Computed values

formula & system & functional & remark & isotropic ¹³⁹La hyperfine coupling a [MHz] & axial ¹³⁹La hyperfine coupling b (A∥ = a + 2b) [MHz] \\
\hline
A-La2O3 & Cu replacing La, charge +1, spin 1/2, about C1 symmetry, nucleus: La with 7 O at 2.33 to 2.81 Å, 2.81 Å from the atom with the most spin & PBEsol on HSE06 geometries & a lower, rearranged state exists; the isotropic part lacks core polarization & -12.2 & -0.86 \\